Simulation summary

formula; method; B-L bond length in the reactant (L = leaving ligand, bound through S) [Å]; overall Wiberg-Mayer bond order between the leaving ligand and the rest of the complex; relaxed force constant of the bond that breaks [N/m]; Σq_Bader over the atoms of the leaving ligand, reactant state [e]; ΔE_elec for dissociation into unrelaxed fragments [kJ/mol]
the gas-phase reaction BMe2(StBu) → BMe2 + StBu; PBE0-D3(BJ); 1.785; 1.39; 322; -0.61; 453